Task: estimate the harmonic transition-state theory on optB88-vdW//rev-vdW-DF2 result for the reaction CH3OH* → CH3O* + H* on Ru(0001) precovered with 2.9 CH2CHCH2 per nm² (1.02 nm² cell) (remark: the same calculation in rev-vdW-DF2 missed its lab check on clean surfaces' barriers).
Answer: log10(kf/s⁻¹) at 200 °C 6.6, log10(kf/s⁻¹) at 300 °C 7.4, log10(kf/s⁻¹) at 400 °C 7.9 and log10 of the reverse rate coefficient in s⁻¹ per surface site at 300 °C, for unit coverages of the reacting species 2.9

Q: What does optB86b-vdW on r²SCAN geometries give for chromium diffusing by the vacancy mechanism in titanium disilicide [No. 63] (replacing titanium, paired with a titanium vacancy, with a < c < b)?
A: The magnetic moment of Cr in the lowest-energy state is 0.65 μB.

Task: estimate the HSE06 ΔSCF on r²SCAN+rVV10 geometries result for a P atom (bonded to 3 H, and to Hf of the surface) of intact adsorbed PH3 on fluorinated m-HfO2(-111) at a coverage of 18.3 F atoms nm⁻² (surface coverage 0.76 nm⁻²) (remark: its lab check passed, but had no case like this; the surface is metastable, as it has a lower form; a bond of the surface opens).
Answer: EB(P 2p3/2) (adsorbate-free surface E_vac = 0, calibrated to one experimental line) 137.55 eV

Task: estimate the LAK on r²SCAN geometries result for an O atom (bonded to 3 In and 1 Ga; 2.85 Å from the defect) at an O vacancy holding one H (charge -1; as H on metal; the missing O was bonded to 2 In and 2 Ga; nearest metals In at 1.6 Å, In at 2.1 Å, Ga at 2.2 Å, Ga at 2.3 Å and Zn at 3.4 Å) in amorphous In-Ga-Zn oxide (In:Ga:Zn = 2:3:1) (remark: such values missed their lab check; a learned potential made the glass; metals trap two of the electrons, and in HSE06 such forms are almost never as stable as charge +1).
Answer: oxygen-17 quadrupolar coupling C_Q 1.40 MHz

Task: estimate the PBEsol ΔSCF on r²SCAN geometries result for a C_{Si}-B_{Si} pair in 4H-silicon carbide (4H polytype, charge +1, on the Si site with 4 C at 1.88 to 1.89 Å, atom: C with 4 C at 1.50 to 1.86 Å, part of the defect) (remark: such values missed their lab check).
Answer: C 1s XPS chemical shift vs. the mean of all carbon sites in the defect-free crystal 3.75 eV

Task: estimate the HISS result for interstitial O in amorphous In-Ga oxide (In:Ga = 1:1) (at a site where it rests at charge 0 as a peroxide ion, with O bonded to Ga at 1.91 Å, In at 2.38 Å, and O bonded to In at 2.12 Å, In at 2.13 Å, Fermi level at the conduction band minimum, against ½O2) (remark: a learned potential made the glass; not checked against measurements, and a related check on crystals missed; one site in one model).
Answer: formation energy in charge state 0 0.93 eV and formation energy in charge state -2 -1.21 eV

Task: estimate the PBE0-D3(BJ)//ωB97X-D3(BJ) result for the gas-phase dissociation SeCl(NEt2) → SeCl + NEt2 (remark: not checked against measurements).
Answer: BDE(0 K) 2.26 eV

Q: What does DFT-HSE06 give for the point defect As_{In} in cubic indium phosphide [No. 216] (charge +1, spin 1/2, about Td symmetry, nucleus: P with 4 In at 2.56 to 2.57 Å, 4.23 Å from the atom with the most spin, mean of 12 alike) (remark: the isotropic part lacks core polarization)?
A: The smallest-magnitude principal value of the ³¹P hyperfine tensor is 17.0 MHz, the ³¹P principal hyperfine coupling constant (intermediate in magnitude) is 17.3 MHz and the ³¹P principal hyperfine coupling constant (largest in magnitude) is 27.3 MHz.